Computed values

We ran r²SCAN-D4//ωB97X-D3(BJ) on the gas-phase ion-pair formation e⁻ + IrCp(CO)(PMe3) → IrCp(CO)⁻ + PMe3⁺ + e⁻ (remark: not checked against measurements) and found that its thermochemical threshold energy at 0 K is 9.01 eV.
When gas-phase negative ion formation via e⁻ + SeO₂F → SeOF + O⁻ is calculated with PBE0-D3(BJ)//ωB97X-D3(BJ) (remark: not checked against measurements), the thermochemical threshold energy at 0 K is 1.10 eV.